Calculated properties

Q: What does DFT (r2SCAN) give for Fe_Co (next to 8 Co and 4 Rh) in Rh-Co compound Rh4Co5 in I4/mmm (1 of 15 replaced)?
A: The electronic DOS in a window of about ±0.4 eV centered on the Fermi energy is 0.911 states/eV per atom, the spin polarization near EF is -45.62 %, the total spin moment per cell is 42.72 μB and the largest local magnetic moment (spin contribution) is 3.184 μB.

Q: What does SCAN+rVV10 give for SrLaIr2Ga2 in P-3m1?
A: The electronic DOS in a window of about ±0.4 eV centered on the Fermi energy is 0.557 states/eV per atom.

Q: What does AM05 give for Mo substituting for Fe (site 3 of 4) in Fe4Co7Pt3 in P4mm (25% Mo)?
A: The electronic DOS in a window of about ±0.4 eV centered on the Fermi energy is 1.038 states/eV per atom, the spin polarization near EF is -42.69 %, the total spin moment per cell is 19.97 μB and the largest local magnetic moment (spin contribution) is 2.649 μB.

Q: What does hybrid DFT (HSE06) give for Si_C (site 2 of 2) in titanium niobium carbide TiNbC in R3m (1 of 8 replaced)?
A: The electronic DOS in a window of about ±0.4 eV centered on the Fermi energy is 0.473 states/eV per atom.

Q: What does HISS give for the lanthanum silver telluride LaAg8Te6 in R-3?
A: The electronic DOS in a window of about ±0.4 eV centered on the Fermi energy is 0.308 states/eV per atom.

Q: What does hybrid DFT (HSE06) give for the Zr-Ru-Rh compound Zr4RuRh3 in Amm2?
A: The electronic DOS in a window of about ±0.4 eV centered on the Fermi energy is 0.343 states/eV per atom.

Q: What does DFT (LDA) give for the Ni-Ga compound Ni5Ga6 in C2/m?
A: The electronic DOS in a window of about ±0.4 eV centered on the Fermi energy is 0.423 states/eV per atom.

Q: What does DFT (LDA) give for neutral V_F (next to 2 Ca) in cesium calcium fluoride Cs4CaF5 in I4/m (30-atom simulation cell)?
A: The electronic DOS in a window of about ±0.4 eV centered on the Fermi energy is 0.214 states/eV per atom.

Task: estimate the DFT (r2SCAN) result for the Cr-Rh-Pt compound CrRh3Pt2 in Cm.
Answer: electronic DOS in a window of about ±0.4 eV centered on the Fermi energy 1.262 states/eV per atom

Task: estimate the DFT (LDA) result for TiRu2NiAl2 in P4mm.
Answer: electronic DOS in a window of about ±0.4 eV centered on the Fermi energy 0.417 states/eV per atom

Q: What does hybrid DFT (HSE06) give for neutral V_Cu in Sc-Cu-Ga compound Sc2CuGa2 in C2/m (30-atom simulation cell)?
A: The electronic DOS in a window of about ±0.4 eV centered on the Fermi energy is 0.471 states/eV per atom.

Q: What does revTPSS give for Al2 Cu1 Ir2 Ni1 Zr2 in P-4m2?
A: The electronic DOS in a window of about ±0.4 eV centered on the Fermi energy is 0.639 states/eV per atom.

Task: estimate the DFT (r2SCAN) result for Si_Ge in manganese cobalt germanide Mn2CoGe in F-43m (1 of 8 replaced) (remark: doubtful: the run may have ended in a false, metastable or unconverged electronic or spin state).
Answer: electronic DOS in a window of about ±0.4 eV centered on the Fermi energy 0.626 states/eV per atom and spin polarization near EF -41.25 %

Q: What does DFT (r2SCAN) give for the zirconium indium antimonide ZrInSb2 in Amm2?
A: The electronic DOS in a window of about ±0.4 eV centered on the Fermi energy is 0.327 states/eV per atom.

Task: estimate the HISS result for alpha-SnO in P4/nmm.
Answer: electronic DOS in a window of about ±0.4 eV centered on the Fermi energy 0.014 states/eV per atom

Q: What does DFT (r2SCAN) give for the Ba-Mg-Ag compound Ba2Mg3Ag in R-3m?
A: The electronic DOS in a window of about ±0.4 eV centered on the Fermi energy is 0.823 states/eV per atom.

Q: What does DFT (r2SCAN) give for Mg_In in Ag-Zn-In compound AgZnIn in P3m1 (1 of 9 replaced) (remark: doubtful)?
A: The electronic DOS in a window of about ±0.4 eV centered on the Fermi energy is 0.283 states/eV per atom.

Task: estimate the HSE12s result for the palladium bismuth oxide Pd6BiO8 in Fm-3m.
Answer: electronic DOS in a window of about ±0.4 eV centered on the Fermi energy 0.179 states/eV per atom

Q: What does r2SCAN+rVV10 give for a neutral Ti vacancy (site 2 of 4) in Ti9VSi6 in P312 (32-atom cell)?
A: The electronic DOS in a window of about ±0.4 eV centered on the Fermi energy is 0.629 states/eV per atom.

Task: estimate the TM result for the V-Cr-Fe-Ga compound VCrFeGa in F-43m (remark: doubtful).
Answer: electronic DOS in a window of about ±0.4 eV centered on the Fermi energy 0.646 states/eV per atom, spin polarization near EF -83.60 % and largest local magnetic moment (spin contribution) 1.931 μB

Q: What does hybrid DFT (HSE06) give for Pb_Ag in Ba-Sr-Ag compound Ba2SrAg6 in P6/mmm (8.33% Pb substitution)?
A: The electronic DOS in a window of about ±0.4 eV centered on the Fermi energy is 0.406 states/eV per atom.

Task: estimate the r2SCAN+SOC result for a neutral Ti vacancy (site 2 of 2) in Ti4Pd5Zn in P4/mmm (40-atom cell).
Answer: electronic DOS in a window of about ±0.4 eV centered on the Fermi energy 0.964 states/eV per atom

Task: estimate the optB88-vdW result for Se_P in As1 Hf1 P1 Ti1 in P6_3mc (1 of 8 replaced).
Answer: electronic DOS in a window of about ±0.4 eV centered on the Fermi energy 0.377 states/eV per atom

Q: What does TM give for As1 Bi2 La6 Te3 in P-1?
A: The electronic DOS in a window of about ±0.4 eV centered on the Fermi energy is 0.452 states/eV per atom.

Task: estimate the LAK result for Sb substituting for Al in NiAs-type AlP in P63/mmc (1 in 18).
Answer: electronic DOS in a window of about ±0.4 eV centered on the Fermi energy 0.083 states/eV per atom

Q: What does N12 give for neutral V_Ti (next to 4 Cu and 4 Ru) in Ti-Ru-Cu compound Ti3RuCu2 in P4/mmm (24-atom simulation cell)?
A: The electronic DOS in a window of about ±0.4 eV centered on the Fermi energy is 1.043 states/eV per atom, the spin polarization near EF is -0.19 % and the largest local magnetic moment (spin contribution) is 0.613 μB.

Task: estimate the DFT (r2SCAN) result for Mn9Fe3Co2Ge2 in Pm (remark: doubtful).
Answer: electronic DOS in a window of about ±0.4 eV centered on the Fermi energy 0.667 states/eV per atom, spin polarization near EF 23.44 %, largest local magnetic moment (spin contribution) 3.489 μB and energy of mixing ΔE_mix (reference states: Fe6CoGe and Mn6CoGe, both in space group R-3m) -33.14 meV atom⁻¹

Q: What does SCAN+rVV10 give for a neutral Al-on-Mn antisite in LaMn2Al2C in P4/mmm (24-atom cell) (remark: doubtful: the result may owe much to the strain of another method's geometry)?
A: The electronic DOS in a window of about ±0.4 eV centered on the Fermi energy is 0.476 states/eV per atom, the spin polarization near EF is 11.02 %, the total spin moment per cell is 13.62 μB and the largest local magnetic moment (spin contribution) is 2.664 μB.

Q: What does BEEF-vdW give for Hf_Ta (10-fold site) in Ta-Ni compound Ta2Ni3 in P4/nmm (1 of 16 replaced)?
A: The electronic DOS in a window of about ±0.4 eV centered on the Fermi energy is 0.513 states/eV per atom.

Task: estimate the DFT (r2SCAN) result for Cr substituting for Au in L10 AuCu in P4/mmm (1 in 16).
Answer: electronic DOS in a window of about ±0.4 eV centered on the Fermi energy 0.274 states/eV per atom, spin polarization near EF -2.56 % and largest local magnetic moment (spin contribution) 3.759 μB

Q: What does r2SCAN+SOC give for Ga_Ge (site 4 of 6) in C4 Ge3 in Cm (1 of 18 replaced)?
A: The electronic DOS in a window of about ±0.4 eV centered on the Fermi energy is 0.164 states/eV per atom.

Task: estimate the r2SCAN+D3(BJ) result for O_F (site 4 of 6) in tantalum silver fluoride Ta2AgF12 in P-1 (1 of 24 replaced).
Answer: electronic DOS in a window of about ±0.4 eV centered on the Fermi energy 0.118 states/eV per atom